DFT results

formula, case, functional, remark, result
a-SiO2 with an OH site density of 4.1 sites/nm², "reaction O-H* + Hf(NMe2)4 → O-Hf(NMe2)3* + HNMe2 (Hf(NMe2)4 = tetrakis(dimethylamido)hafnium) at a full inhibitor layer of tris(dimethylamino)(methyl)silane (bound by SiMe(NMe2)3 + H* → SiC5H15N2* + C2H7N; 1.4 per nm²), 1.45 nm² cell, gas at 10 Pa", transition-state theory on HSE06-D3(BJ)//r2SCAN+rVV10, not checked against measurements; one patch of a glass that a learned potential made; the slab has a lower form; with estimated vibrations, "Ea(from adsorbed state, 250 °C) in the Arrhenius rate law 0.65 eV; log k (base 10, k in s⁻¹) for the surface reaction from the adsorbed state at 250 °C 3.3; log10(k_rev/s⁻¹) at 250 °C 5.8; log10 of the reactive uptake coefficient at 250 °C -7.3"
a-Al2O3 with an OH site density of 7.2 sites/nm², "reaction [C5H9O2]* + Mo(CO)6 → [C5H9O2]Mo(CO)5* + CO at a full inhibitor layer of pivalic acid (bound by tBuCOOH + OH* → C5H9O2* + H2O; 3.6 per nm²), less one molecule per cell,, 1.11 nm² cell, gas at 10 Pa", transition-state theory on optB88-vdW//r2SCAN+rVV10, not checked against measurements; one patch of a glass that a learned potential made; the slab has a lower form; with estimated vibrations, "Ea(from adsorbed state, 250 °C) in the Arrhenius rate law 1.74 eV; log k (base 10, k in s⁻¹) for the surface reaction from the adsorbed state at 250 °C -4.5; log10(k_rev/s⁻¹) at 250 °C 7.9; −kB d ln k_des/d(1/T) of the gaseous product at 250 °C 0.36 eV; log10 of the rate coefficient for desorption of the gaseous product in s⁻¹ at 250 °C 12.2; log10 of the reactive uptake coefficient at 250 °C -15.2"
amorphous Si3N4 with 4.3×10¹⁴ cm⁻² NH2 and 4.3×10¹⁴ cm⁻² NH, "reaction N-H* + Ru(tmm)(CO)3 → N-Ru(CO)3(tmm·H)* (Ru(tmm)(CO)3 = tricarbonyl(trimethylenemethane)ruthenium) at a full inhibitor layer of CF3COOH (bound by CF3COOH + NH2* → C2O2F3* + NH3; 3.4 per nm²), less one molecule per cell,, 1.16 nm² cell, gas at 10 Pa", transition-state theory on ωB97M-V//r2SCAN+rVV10, "not checked against measurements; from a constrained structure, not a true saddle; its edge-sharing tetrahedra may be unusually reactive; one patch of a glass that a learned potential made; the slab has a lower form; the true top may be higher; with estimated vibrations", "Ea(from adsorbed state, 250 °C) in the Arrhenius rate law 1.21 eV; log k (base 10, k in s⁻¹) for the surface reaction from the adsorbed state at 250 °C 1.6; log10(k_rev/s⁻¹) at 250 °C 6.8; lg(rf / s⁻¹) per site, reverse reaction excluded, T = 250 °C -5.4"
bare Ru(0001) surface, "reaction Ti(NMe2)4 → C8H23N4Ti* + H* (by C-H scission; Ti(NMe2)4 = tetrakis(dimethylamido)titanium) at a full inhibitor layer of aniline (bound by aniline → C6H6N* + ½ H2; 1.9 per nm²), 1.57 nm² cell, gas at 10 Pa", transition-state theory on r2SCAN+rVV10, not checked against measurements; with estimated vibrations, "Ea(from adsorbed state, 250 °C) in the Arrhenius rate law 0.45 eV; log10 of the frequency factor for reaction of the adsorbed molecule in s⁻¹ at 250 °C 8.1; log k (base 10, k in s⁻¹) for the surface reaction from the adsorbed state at 250 °C 3.7; log10(k_rev/s⁻¹) at 250 °C 5.1; log10 of the reactive uptake coefficient at 250 °C -6.7"
hydroxylated m-ZrO2(-111) slab carrying 4.5 bridging OH per nm², "reaction O-H* + HfCl4 → O-HfCl3* + HCl at a full inhibitor layer of acetylacetone (enol) (bound by Hacac + OH* → C5H7O2* + H2O; 3.0 per nm²), 1.33 nm² cell, gas at 10 Pa", transition-state theory on rev-vdW-DF2//r2SCAN+rVV10, "not checked against measurements; from a constrained structure, not a true saddle; with estimated vibrations", "Ea(from adsorbed state, 250 °C) in the Arrhenius rate law 0.80 eV; log k (base 10, k in s⁻¹) for the surface reaction from the adsorbed state at 250 °C 4.6; log10 of the reactive uptake coefficient at 250 °C -9.9"
bare W(110), "reaction MoCl5 → MoCl4* + Cl* at a full inhibitor layer of C6H6 (bound by C6H6 → C6H5* + ½ H2; 2.7 per nm²), 1.48 nm² cell, gas at 10 Pa", transition-state theory on rev-vdW-DF2//r2SCAN+rVV10, "not checked against measurements; each molecule is taken to wait as the bound ion; from a constrained structure, not a true saddle; the adsorbed precursor is ionized, so this holds only at about one per cell; the inhibitors move aside, over an unknown barrier; the rate leaves out the wait in a deeper state, so may be far too fast; the top may be a constrained point on the way into the layer; with estimated vibrations", "Ea(from adsorbed state, 400 °C) in the Arrhenius rate law 1.36 eV; log k (base 10, k in s⁻¹) for the surface reaction from the adsorbed state at 400 °C 2.5; lg(rf / s⁻¹) per site, reverse reaction excluded, T = 400 °C -0.5"
bare Mo(110) surface, "reaction HfCl4 → HfCl3* + Cl* at a full inhibitor layer of butylphosphonic acid (bound by BuPO3H2 → PC4H10O3* + ½ H2; 5.9 per nm²), 1.54 nm² cell, gas at 10 Pa", transition-state theory on optB88-vdW//r2SCAN+rVV10, "not checked against measurements; a higher saddle may lie on the way; an inhibitor lifts off the surface, over an unknown barrier; from a constrained structure, not a true saddle; includes a rearrangement of the surface; the inhibitors move aside, over an unknown barrier; the top may be a constrained point on the way into the layer; with estimated vibrations", "Ea(from adsorbed state, 250 °C) in the Arrhenius rate law 1.44 eV; log k (base 10, k in s⁻¹) for the surface reaction from the adsorbed state at 250 °C -1.4; lg(rf / s⁻¹) per site, reverse reaction excluded, T = 250 °C -10.3"
bare TiN(100), "reaction Si(nBu)(OH)3 → C4H11O3Si* + H* (by O-H scission, with the H going to the surface's N; Si(nBu)(OH)3 = butyltrihydroxysilane), 1.16 nm² cell, gas at 10 Pa", transition-state theory on optB88-vdW//r2SCAN+rVV10, r2SCAN+rVV10 missed its lab check on sticking probabilities, "Ea(from adsorbed state, 250 °C) in the Arrhenius rate law 0.34 eV; log k (base 10, k in s⁻¹) for the surface reaction from the adsorbed state at 250 °C 11.0; log10(k_rev/s⁻¹) at 250 °C 8.7; lg(rf / s⁻¹) per site, reverse reaction excluded, T = 250 °C 4.3"
bare Cu(111), "reaction Hf(NEtMe)4 → Hf(NEtMe)3* + NEtMe* (Hf(NEtMe)4 = tetrakis(ethylmethylamido)hafnium) at a full inhibitor layer of ethanol (bound by EtOH → C2H5O* + ½ H2; 4.7 per nm²), less one molecule per cell,, 1.48 nm² cell, gas at 10 Pa", transition-state theory on r2SCAN+rVV10, "not checked against measurements; from a constrained structure, not a true saddle; the inhibitors move aside, over an unknown barrier; with estimated vibrations", "Ea(from adsorbed state, 250 °C) in the Arrhenius rate law 0.62 eV; log10 of the frequency factor for reaction of the adsorbed molecule in s⁻¹ at 250 °C 10.9; log k (base 10, k in s⁻¹) for the surface reaction from the adsorbed state at 250 °C 4.9; lg(rf / s⁻¹) per site, reverse reaction excluded, T = 250 °C -3.3"
bare Pt(111) surface, "reaction MoCl5 → MoCl4* + Cl* at a full inhibitor layer of 3-hexyne (bound by hexyne → C6H9* + ½ H2; 3.0 per nm²), less one molecule per cell,, 1.67 nm² cell, gas at 10 Pa", transition-state theory on rev-vdW-DF2//r2SCAN+rVV10, not checked against measurements; an unconfirmed saddle; with estimated vibrations, "Ea(from adsorbed state, 400 °C) in the Arrhenius rate law 0.75 eV; log k (base 10, k in s⁻¹) for the surface reaction from the adsorbed state at 400 °C 7.6; log10(k_rev/s⁻¹) at 400 °C 10.0; lg(rf / s⁻¹) per site, reverse reaction excluded, T = 400 °C 3.9"
a-HfO2 with an OH site density of 6.7 sites/nm², "reaction [C4H9S]* + Ru(tmm)(CO)3 → [C4H9S]Ru(tmm)(CO)2* + CO (Ru(tmm)(CO)3 = tricarbonyl(trimethylenemethane)ruthenium) at a full inhibitor layer of butanethiol (bound by BuSH + OH* → C4H9S* + H2O; 3.3 per nm²), 1.19 nm² cell, gas at 10 Pa", transition-state theory on HSE06-D3(BJ)//r2SCAN+rVV10, not checked against measurements; an unconfirmed saddle; one patch of a glass that a learned potential made; with estimated vibrations, "Ea(from adsorbed state, 250 °C) in the Arrhenius rate law 1.72 eV; log k (base 10, k in s⁻¹) for the surface reaction from the adsorbed state at 250 °C -2.8; log10(k_rev/s⁻¹) at 250 °C 4.5; log10 of the reactive uptake coefficient at 250 °C -14.7"
a-WO3 with 4.1 OH/nm² (W native oxide model), "reaction OH* + AcOH → OAc* + H2O (AcOH = acetic acid), 1.46 nm² cell, gas at 10 Pa", transition-state theory on ωB97M-V//r2SCAN+rVV10, "r2SCAN+rVV10 missed its lab check on sticking probabilities; from a constrained structure, not a true saddle; one patch of a glass that a learned potential made; with estimated vibrations", "Ea(from adsorbed state, 250 °C) in the Arrhenius rate law 1.27 eV; log k (base 10, k in s⁻¹) for the surface reaction from the adsorbed state at 250 °C 1.8; log10 of the reactive uptake coefficient at 250 °C -6.4"
Si(100)-(2×1):H with one H per dimer atom, "reaction Si-H* + Hf(NEtMe)4 → Si-Hf(NEtMe)3* + HNEtMe (Hf(NEtMe)4 = tetrakis(ethylmethylamido)hafnium), 1.18 nm² cell, gas at 10 Pa", transition-state theory on optB88-vdW//r2SCAN+rVV10, r2SCAN+rVV10 missed its lab check on sticking probabilities; crowded by its periodic images, "Ea(from adsorbed state, 250 °C) in the Arrhenius rate law 0.62 eV; log k (base 10, k in s⁻¹) for the surface reaction from the adsorbed state at 250 °C 6.8; log10 of the reactive uptake coefficient at 250 °C -5.2"
"OH-covered Cu2O(100) (5.6 bridging OH per nm²), a model for native Cu oxide", "reaction [C4H9O3P]H* + Hf(NMe2)4 → [C4H9O3P]Hf(NMe2)3* + HNMe2 (Hf(NMe2)4 = tetrakis(dimethylamido)hafnium) at a full inhibitor layer of butylphosphonic acid (bound by BuPO3H2 + OH* → PC4H10O3* + H2O; 5.6 per nm²), less one molecule per cell,, 1.43 nm² cell, gas at 10 Pa", transition-state theory on rev-vdW-DF2//r2SCAN+rVV10, "not checked against measurements; a higher saddle may lie on the way; a surface atom is drawn up, over an unknown barrier; from a constrained structure, not a true saddle; includes a rearrangement of the surface; the reference layer relaxed to a lower form; the top may be a constrained point on the way into the layer; with estimated vibrations", "Ea(from adsorbed state, 250 °C) in the Arrhenius rate law 2.49 eV; log k (base 10, k in s⁻¹) for the surface reaction from the adsorbed state at 250 °C -14.1; log10 of the reactive uptake coefficient at 250 °C -28.2"
AlN(0001) slab in which three of every four top aluminum atoms carry NH2 and the fourth carries NH3, "reaction N-H* + Ru(EtCp)2 → N-Ru(EtCp)* + EtCpH (Ru(EtCp)2 = bis(ethylcyclopentadienyl)ruthenium), 1.00 nm² cell, gas at 10 Pa", transition-state theory on HSE06-D3(BJ)//r2SCAN+rVV10, r2SCAN+rVV10 missed its lab check on sticking probabilities; a lower path may exist; crowded by its periodic images; the polar slab has an unscreened field, "Ea(from adsorbed state, 250 °C) in the Arrhenius rate law 3.58 eV; log k (base 10, k in s⁻¹) for the surface reaction from the adsorbed state at 250 °C -21.5"
a-MoO3 with 4.1 OH/nm² (Mo native oxide model), "reaction O-H* + Ru(EtCp)(NC4H4) → O-Ru(EtCp)* + pyrrole (Ru(EtCp)(NC4H4) = (ethylcyclopentadienyl)(pyrrolyl)ruthenium), 1.46 nm² cell, gas at 10 Pa", transition-state theory on r2SCAN+rVV10, "this method missed its lab check on sticking probabilities; an upper limit; from a constrained structure, not a true saddle; one patch of a glass that a learned potential made; with estimated vibrations", "Ea(from adsorbed state, 250 °C) in the Arrhenius rate law 0.62 eV; log10 of the frequency factor for reaction of the adsorbed molecule in s⁻¹ at 250 °C 12.6; log k (base 10, k in s⁻¹) for the surface reaction from the adsorbed state at 250 °C 6.7; log10 of the reactive uptake coefficient at 250 °C 0.0"
w-CoO(0001) with a bridging OH density of 5.7 × 10¹⁴ cm⁻² (Co native oxide model), "reaction MoCl5 → MoCl4* + Cl* at a full inhibitor layer of aniline (bound by aniline + OH* → C6H6N* + H2O; 3.6 per nm²), 1.40 nm² cell, gas at 10 Pa", transition-state theory on rev-vdW-DF2//r2SCAN+rVV10, "not checked against measurements; from a constrained structure, not a true saddle; its electronic state is in doubt; the adsorbed precursor is ionized, so this holds only at about one per cell; the rate leaves out the wait in a deeper state, so may be far too fast; the top may be a constrained point on the way into the layer; this method nearly closes the oxide's gap; with estimated vibrations", "Ea(from adsorbed state, 400 °C) in the Arrhenius rate law 0.59 eV; log k (base 10, k in s⁻¹) for the surface reaction from the adsorbed state at 400 °C 8.0; lg(rf / s⁻¹) per site, reverse reaction excluded, T = 400 °C 4.1"
a-InGaZnO4 with an OH site density of 6.9 sites/nm², "reaction O-H* + SiMe3(NMe2) → O-SiMe3* + HNMe2 (SiMe3(NMe2) = (dimethylamino)trimethylsilane), 1.16 nm² cell, gas at 10 Pa", transition-state theory on optB88-vdW//r2SCAN+rVV10, r2SCAN+rVV10 missed its lab check on sticking probabilities; one patch of a glass that a learned potential made; the slab has a lower form, "Ea(from adsorbed state, 250 °C) in the Arrhenius rate law 0.72 eV; log k (base 10, k in s⁻¹) for the surface reaction from the adsorbed state at 250 °C 5.7; log10(k_rev/s⁻¹) at 250 °C -0.7; log10 of the reactive uptake coefficient at 250 °C -3.3"